| compound | symmetry | system | theory | remark | result | measured |
|---|---|---|---|---|---|---|
| WGeSi | Amm2 | [010] axis strained uniaxially by +2% | LAK | doubtful | density of states within about 0.4 eV of the Fermi energy 0.117 states/eV per atom | - |
| L10 PtMn | - | - | DFT (PBEsol) | - | density of states within about 0.4 eV of the Fermi energy 0.524 states/eV per atom; maximum site-projected spin moment 3.545 μ_B | ordered moment 4.3 μB (for Mn, neutron diffraction) |
| Sr2Ag5Zn5 | P6mm | (0001) plane strained biaxially by +1.5%, remaining dimensions unchanged | DFT (PBE) | doubtful | density of states within about 0.4 eV of the Fermi energy 0.480 states/eV per atom; total energy per atom referenced to zero strain 3.073 meV/atom | - |
| TiMoSe4 | Pmma | at 2 GPa | DFT-LDA | - | density of states within about 0.4 eV of the Fermi energy 0.614 states/eV per atom | - |
| lacunar spinel Mo4GaSe8 | - | - | PW91 | doubtful | density of states within about 0.4 eV of the Fermi energy 0.382 states/eV per atom | - |
| Zr10AlSi6Sn | P-31m | - | DFT (PBEsol) | - | density of states within about 0.4 eV of the Fermi energy 0.602 states/eV per atom | - |
| TiPt4Te6Se4 | P3m1 | - | SCAN | - | density of states within about 0.4 eV of the Fermi energy 0.325 states/eV per atom | - |
| Ti3Al3C5 | P63/mmc | on the lattice of Hf3Al3C5 | r2SCAN+SOC | - | density of states within about 0.4 eV of the Fermi energy 0.143 states/eV per atom | - |